{"compound": "ZrSiO4 (zirconium(IV) silicate)", "space_group": "I4_1/amd, no. 141", "system": "vacancy–N complex (v_O–N_O), charge 0, spin 1/2, about Cs symmetry, nucleus: Si with 2 O at 1.63 Å and 1 N at 1.64 Å, with the most spin", "method": "HSE", "remark": "this charge is never the stable one; the isotropic part lacks core polarization", "²⁹Si Fermi contact term [MHz]": -266, "anisotropic ²⁹Si hyperfine constant b (A∥ = a + 2b) [MHz]": -35.5}
{"compound": "amorphous In2O3", "system": "In atom (bonded to 5 O; to 6 O without the defect; 2.81 Å from the defect) at an O vacancy holding one H (charge +1; as H on metal; the missing O was bonded to 4 In; nearest metals In at 2.0 Å, In at 2.3 Å, In at 2.4 Å, In at 2.8 Å and In at 4.0 Å)", "method": "r²SCAN", "remark": "such values missed their lab check, which had only other elements; a learned potential made the glass", "¹¹⁵In NQCC (C_Q) [MHz]": 314, "electric-field-gradient (EFG) asymmetry η": 0.52}
{"compound": "Ta2C (ditantalum carbide)", "space_group": "P-3m1, no. 164", "system": "bound F–vacancy pair, with the vacancy on the C site,, F coordination: 6 Ta, incl. E_f(V_C) vs. elemental C, F source: F2 gas", "method": "RPBE on rescaled r²SCAN geometries", "remark": "not checked against measurements", "E_sol (no ZPE) [eV]": 1.89, "energy of solution corrected for zero-point vibrations using r2SCAN frequencies [eV]": 1.90}
{"compound": "one N atom replacing one O atom in amorphous Ga-Zn oxide (Ga:Zn atomic ratio 5:1)", "system": "on a threefold-coordinated O site with Ga neighbors at 1.84, 1.86 and 2.01 Å in the pristine host", "method": "r²SCAN", "remark": "a learned potential made the glass; not checked against measurements, and a related check on crystals missed; the RPA puts such levels lower in energy; one site in one model; may include the glass's own relaxation; includes a lasting rearrangement of the glass", "(1+/1−) charge transition level below the CBM [eV]": 1.33}
{"compound": "cleavage of HCHO* into HCO* + H* on a D0₂₃ ZrAl3(110) slab terminated by Al", "method": "harmonic transition-state theory on RPBE//rev-vdW-DF2", "log10 k_fwd (s⁻¹) at 200 °C": 0.9, "log10 k_fwd (s⁻¹) at 300 °C": 3.0, "log10 k_fwd (s⁻¹) at 400 °C": 4.5, "log10 kb (s⁻¹ per site, unit coverages) at 300 °C": 8.4, "log10 of the probability of reaction per surface impingement from the gas at 300 °C": -2.5}
{"compound": "elementary step Co(CO)3(NO)* → Co(CO)3* + NO* on CoAl(110) (Al/Co termination) precovered with 4.4 H per nm²", "system": "surface cell area 0.91 nm²", "method": "harmonic transition-state theory on r²SCAN+rVV10//rev-vdW-DF2", "remark": "the same calculation in rev-vdW-DF2 missed its lab check on clean surfaces' barriers; the program warned about an electronic state; the slab's lower magnetic state isn't used; may be too fast, as any rise to the separated fragments isn't counted", "log10 k_fwd (s⁻¹) at 200 °C": 2.7, "log10 k_fwd (s⁻¹) at 300 °C": 4.6, "log10 k_fwd (s⁻¹) at 400 °C": 5.9, "log10 of the probability of reaction per impinging gas molecule at 300 °C, provided the layer does not block it": 0.0}
{"compound": "ordered Mg0.5Zn0.5Se", "space_group": "P-4m2, no. 115", "system": "Cl interstitial (Cl_i), ordered alloy", "method": "HSE", "remark": "the guest may have taken a host atom's site", "nearest-neighbour distance dNN of Cl (neighbour: Mg), charge +1 [Å]": 2.47}
{"compound": "amorphous In-Ga-Zn oxide (In:Ga:Zn = 1:1:2)", "system": "O atom (bonded to 2 In and 1 Zn; 3.42 Å from the defect) at an O vacancy (charge 0; the missing O was bonded to 2 In and 2 Zn; nearest metals Zn at 1.6 Å, In at 1.9 Å, In at 2.4 Å, Zn at 2.6 Å and Ga at 3.3 Å)", "method": "LAK on r²SCAN geometries", "remark": "such values missed their lab check; a learned potential made the glass", "¹⁷O C_Q [MHz]": 3.56}
{"compound": "a free-standing (001) film of 6 cation layers cut from α-PbO2-type (Pbcn) TiO2", "system": "indexed on a 4.5 × 5.5 × 4.9 Å cell, 2×1 cell, with 2 HF taken up on each face per 50 Å² cell", "method": "r²SCAN+rVV10", "remark": "not checked against measurements", "bond length averaged over cation layer 1 as counted from each of the two surfaces [Å]": 1.893, "bond length averaged over cation layer 2 as counted from each of the two surfaces [Å]": 1.936, "bond length averaged over cation layer 3 as counted from each of the two surfaces [Å]": 1.940}
{"compound": "gas-phase ligand exchange between SiH(CH3)3 and SiH4 to form SiH2(CH3)2 and SiH3CH3", "method": "transition-state theory with Eckart tunneling on ωB97M-V//ωB97X-D3(BJ)", "remark": "not checked against measurements", "log10 of the high-pressure-limit rate constant (cm³ molecule⁻¹ s⁻¹) at 100 °C": -54.3, "log10 of the high-pressure-limit rate constant (cm³ molecule⁻¹ s⁻¹) at 200 °C": -45.7, "log10 of the high-pressure-limit rate constant (cm³ molecule⁻¹ s⁻¹) at 300 °C": -40.0, "log10 of the high-pressure-limit rate constant (cm³ molecule⁻¹ s⁻¹) at 400 °C": -36.1}
{"compound": "CH2CCHC adsorbed on Al/Cu-terminated θ-CuAl2(101)", "method": "rev-vdW-DF2", "q_Bader(ads) [e]": -2.61, "adsorption-induced work function change at a coverage of one adsorbate per 1.41 nm² [eV]": -0.21, "upper end of the adsorbate's harmonic vibrational spectrum [cm^-1]": 3088}
{"compound": "ZrC", "space_group": "Fm-3m", "system": "(111) surface, 16.3 Å slab, relaxed in the 1×1 cell, cut between atomic planes 1.36 Å apart, with Zr outermost on one side and C on the other, on the side cut with C outermost, for the C atom 1.06 Å below the outermost atom", "method": "r²SCAN", "remark": "may depend on the slab's thickness; r2SCAN probably overstates the clean faces' magnetism; the clean faces are a reconstruction, which may need heat to form", "z − z_bulk (z along the outward surface normal) [Å]": -1.85, "lateral atomic relaxation from the bulk-truncated position [Å]": 0.94, "QTAIM atomic charge [e]": -1.29, "minimum C-C distance [Å]": 1.333, "local magnetic moment [Bohr magnetons]": 0.02}
{"compound": "unsaturated bond on a Si atom bonded to three O atoms, close to the interface of SiO2 on Si(001)", "system": "3.1 Å into the amorphous SiO2 from interface 1, total charge 0, reaction: Si• + HCl → Si-Cl + H", "method": "r²SCAN+rVV10", "remark": "one path at one site in one model; not checked against measurements", "ΔEIS vs. DB⁰ + HCl(g) [eV]": -0.52, "ETS − E(DB⁰) − E(HCl, gas) [eV]": -0.06, "energy of the final state with respect to the neutral dangling bond plus free HCl [eV]": -0.81, "reaction energy from isolated reactants to isolated products [eV]": -0.68}
{"compound": "indium gallium oxide (amorphous, 3 In per 1 Ga)", "system": "O atom (bonded to 4 In; 3.54 Å from the defect) at interstitial H (charge -1; as a hydroxyl; nearest metals In at 2.6 Å, In at 2.6 Å, In at 2.9 Å, In at 3.2 Å and In at 3.5 Å)", "method": "r²SCAN", "remark": "not checked against measurements; a learned potential made the glass; metals trap two of the electrons, and in HSE06 such forms are almost never as stable as charge +1; without the cell's charged background, about 0.2 eV higher per unit of positive charge; with the core hole its sign may differ", "initial-state O 1s core-level binding energy shift relative to the O average in the defect-free film [eV]": 0.40, "O 1s BE shift (initial state only, same atom, defective minus pristine) [eV]": 0.27}
{"compound": "monoclinic (P21/c) Hf0.5Zr0.5O2 with Gd on 6.25% of the cation sites, Ti on 3.12% of the cation sites and compensating vacancies on 1.56% of the O sites", "system": "stress-free, one quasi-random Zr15Hf14Gd2TiO63 cell", "method": "r²SCAN+rVV10", "mass density ρ [g cm⁻³]": 7.766, "effective infrared-active mode frequency [cm^-1]": 341}
{"compound": "beta-Ga2O3", "space_group": "C2/m", "system": "Ca on Ga's site next to Li on Ga's site, charge 0, spin 1/2, on the Ga site with 4 O at a mean 1.84 Å and the Ga site with 6 O at a mean 2.00 Å, about C1 symmetry, nucleus: Ga with 4 O at 1.79 to 2.00 Å, 2.77 Å from the atom with the most spin", "method": "r²SCAN on HSE06 geometries", "remark": "the isotropic part lacks core polarization; in a test radical the isotropic part was over 25% off the all-electron value", "⁶⁹Ga isotropic hyperfine coupling [MHz]": -35.2, "anisotropic part (A∥ − a_iso)/2 of the ⁶⁹Ga hyperfine interaction [MHz]": 1.45}